crystal  case  functional  remark  nuclear quadrupole coupling constant C_Q of ⁷¹Ga [MHz]
low-density amorphous structure of InGaZnO4 at 5.24 grams per cubic centimetre  Ga atom (bonded to 4 O; 2.43 Å from the defect) at an O vacancy holding two H (charge +2; as one H on metal and a hydroxyl; the missing O was bonded to 2 Ga and 1 Zn; nearest metals Ga at 1.7 Å, Ga at 1.9 Å, In at 4.0 Å, Ga at 4.0 Å and Zn at 4.2 Å)  LAK on r2SCAN geometries  such values missed their lab check; a learned potential made the glass  9.5